DFT results

cobalt indium germanide (Co₃In₂Ge₂) (Immm) by r²SCAN => magnetization M 0.2 μ_B/atom
ZnFeO(PO4) (Cc) by derived from the RPA on the spins' coupling (on r2SCAN+U's orbitals) => RPA stabilisation of the most favourable antiparallel state with respect to the ferromagnet 96 meV per magnetic atom
rock-salt SnTe (Fm-3m) by r²SCAN => theoretical density 6.33 g/cm3, E_coh per atom 3.03 eV atom⁻¹ [lab value: density 6.48 g/cm³, cohesive energy 568 kJ/mol (heats of formation)]
vanadia (C2/m) by r2SCAN+rVV10 => magnetization M 0.0 μ_B/atom
Ti4PdZn (P4/mmm) by r²SCAN => modulus of rigidity (G) 58.9 GPa, Young's modulus of elasticity 154 GPa
CdNa₂SiO₄ (Pc) by r²SCAN => E_f -2.2 eV atom⁻¹
Cr-Co-Ga compound CrCo₆Ga₅ (Cmmm) by r²SCAN => volume per atom 12 Å³/atom
lithium iron gallium oxide (Li₄Fe₃GaO₈) (R3̄m) by r2SCANh => computed bandgap 2.2 eV
lithium strontium tin selenide (Li₂SrSnSe₄) (I4̄2m) by r2SCAN+rVV10 => theoretical density 4.41 g/cm3, E_coh per atom 3.76 eV atom⁻¹
gold indium iodide (AuInI₄) (P2₁/m) by r2SCAN+rVV10 => bulk modulus 9 GPa
Mn-Ir compound MnIr₈ (I4/mmm) by r²SCAN => theoretical density 20.87 g/cm3, energy relative to the most stable decomposition products 26 meV/atom, E_coh per atom 6.79 eV atom⁻¹, DOS(E_F) 0.71 per eV per atom
scandium arsenide (Sc₃As₂) (Pnma) by r²SCAN (remark: the magnetic order is undecided) => magnetization M 0.2 μ_B/atom
thiospinel Ti₂CuS₄ (Fd3̄m) by r²SCAN => bulk modulus 99 GPa
ZnFeC₂O₆ (R3̄) by r2SCAN+U => largest site-resolved magnetic moment 3.51 μB, volume magnetization μ_0M 0.00 T, energy advantage of parallel spin alignment over the best alternative arrangement -1 meV per magnetic atom
titanium vanadium carbide (Ti₃VC₄) (Pm3̄m) by r²SCAN => E_f -0.9 eV atom⁻¹
gallium bismuth antimonide (Ga₂BiSb) (I4̄2d) by optB86b-vdW => magnetization M 0.0 μ_B/atom
bismuth iridium oxide (Bi₃Ir₃O₁₁) (Pn3̄), (100) facet by r²SCAN => surface energy per unit area 1.1 J/m2
mercury ferrite(311) surface (Fd3̄m) by r²SCAN (remark: perhaps lowered by a distortion) => surface energy per unit area 0.9 J/m2
Mg2Co5B4 (Pbam) by r²SCAN => volume per atom 9 Å³/atom
barium manganese fluoride (BaMn₂F₆) (P3̄1m) by r2SCAN+U => volume per atom 17 Å³/atom
MgAg₂GeO₄ (Pc) by HSE06 => computed smallest direct gap 2.31 eV
Ag3AsSe3 (R3c), (01-12) surface by r²SCAN => surface energy per unit area 0.2 J/m2
ordered In₀.₇₅Ga₀.₂₅P (P4̄3m) by r2SCAN+rVV10 => theoretical density 4.64 g/cm3, energy relative to the most stable decomposition products 18 meV/atom, E_coh per atom 3.52 eV atom⁻¹
Ho4AlSe2 (Cmcm) by r2SCAN+rVV10 => theoretical density 7.87 g/cm3, energy relative to the most stable decomposition products 41 meV/atom, DOS(E_F) 0.60 per eV per atom